Calculated properties

KBiMnBr6 (space group P-31c) by r²SCAN+U+rVV10 shifted to the HSE06 gap => direct absorption onset at α = 1 μm⁻¹ 4.33 eV, calculated onset energy in excess of the band gap Eg 0.02 eV, direct absorption onset at α = 10 μm⁻¹ 4.44 eV, direct absorption coefficient at 589 nm 0.00 per μm, ideal solar cell efficiency η (thickness L = 0.5 μm, direct absorption) 0.0 %
BaSn(PO₄)₂ (space group P-3) by r²SCAN shifted to the HSE06 gap => direct absorption onset at α = 1 μm⁻¹ 6.61 eV, calculated onset energy in excess of the band gap Eg 0.65 eV, direct absorption onset at α = 10 μm⁻¹ 7.12 eV, direct absorption coefficient at 589 nm 0.00 per μm, ideal solar cell efficiency η (thickness L = 0.5 μm, direct absorption) 0.0 %
Bi8Ti4O21 (space group C2) by r²SCAN shifted to the HSE06 gap => direct absorption onset at α = 1 μm⁻¹ 2.89 eV, calculated onset energy in excess of the band gap Eg 0.11 eV, direct absorption onset at α = 10 μm⁻¹ 4.10 eV, direct absorption coefficient at 589 nm 0.00 per μm, ideal solar cell efficiency η (thickness L = 0.5 μm, direct absorption) 5.8 %
C₁₄H₂₀N₂S₂ (space group P-1) by r²SCAN+rVV10 shifted to the HSE06 gap => direct absorption onset at α = 1 μm⁻¹ 4.26 eV, calculated onset energy in excess of the band gap Eg 0.19 eV, direct absorption onset at α = 10 μm⁻¹ 4.42 eV, direct absorption coefficient at 589 nm 0.00 per μm, ideal solar cell efficiency η (thickness L = 0.5 μm, direct absorption) 0.0 %
C₉H₁₀HoNO₉ (space group P-1) by r²SCAN+rVV10 shifted to the HSE06 gap (remark: 4f levels left out) => direct absorption onset at α = 1 μm⁻¹ 3.75 eV, calculated onset energy in excess of the band gap Eg 0.02 eV, direct absorption onset at α = 10 μm⁻¹ 3.79 eV, direct absorption coefficient at 589 nm 0.00 per μm, ideal solar cell efficiency η (thickness L = 0.5 μm, direct absorption) 0.4 %
LiNb₃O₈ (space group Cm) by r²SCAN shifted to the HSE06 gap => direct absorption onset at α = 1 μm⁻¹ 4.28 eV, calculated onset energy in excess of the band gap Eg 0.44 eV, direct absorption onset at α = 10 μm⁻¹ 4.71 eV, direct absorption coefficient at 589 nm 0.00 per μm, ideal solar cell efficiency η (thickness L = 0.5 μm, direct absorption) 0.0 %
Na₂MgFeF₇ (space group Imma) by r²SCAN+U shifted to the HSE06 gap => direct absorption onset at α = 1 μm⁻¹ 5.41 eV, calculated onset energy in excess of the band gap Eg 0.04 eV, direct absorption onset at α = 10 μm⁻¹ 6.39 eV, direct absorption coefficient at 589 nm 0.00 per μm, ideal solar cell efficiency η (thickness L = 0.5 μm, direct absorption) 0.0 %
C₅H₈N₆OS₂ (space group P-1) by r²SCAN+rVV10 shifted to the HSE06 gap => direct absorption onset at α = 1 μm⁻¹ 3.11 eV, calculated onset energy in excess of the band gap Eg 0.04 eV, direct absorption onset at α = 10 μm⁻¹ 3.12 eV, direct absorption coefficient at 589 nm 0.00 per μm, ideal solar cell efficiency η (thickness L = 0.5 μm, direct absorption) 3.3 %
ZnS (space group P3m1) by r²SCAN shifted to the HSE06 gap => direct absorption onset at α = 1 μm⁻¹ 3.43 eV, calculated onset energy in excess of the band gap Eg 0.03 eV, direct absorption onset at α = 10 μm⁻¹ 4.65 eV, direct absorption coefficient at 589 nm 0.00 per μm, ideal solar cell efficiency η (thickness L = 0.5 μm, direct absorption) 1.5 %
La3SbO7 (space group P-1) by r²SCAN shifted to the HSE06 gap => direct absorption onset at α = 1 μm⁻¹ 5.12 eV, calculated onset energy in excess of the band gap Eg 0.31 eV, direct absorption onset at α = 10 μm⁻¹ 5.46 eV, direct absorption coefficient at 589 nm 0.00 per μm, ideal solar cell efficiency η (thickness L = 0.5 μm, direct absorption) 0.0 %
RaLaFeO₄ (space group I4mm) by r²SCAN+U shifted to the HSE06 gap => direct absorption onset at α = 1 μm⁻¹ 3.71 eV, calculated onset energy in excess of the band gap Eg 0.13 eV, direct absorption onset at α = 10 μm⁻¹ 4.09 eV, direct absorption coefficient at 589 nm 0.00 per μm, ideal solar cell efficiency η (thickness L = 0.5 μm, direct absorption) 0.6 %
C₁₃H₉Cl₂N₅OS₂ (space group P-1) by r²SCAN+rVV10 shifted to the HSE06 gap => direct absorption onset at α = 1 μm⁻¹ 4.06 eV, calculated onset energy in excess of the band gap Eg 0.19 eV, direct absorption onset at α = 10 μm⁻¹ 4.44 eV, direct absorption coefficient at 589 nm 0.00 per μm, ideal solar cell efficiency η (thickness L = 0.5 μm, direct absorption) 0.0 %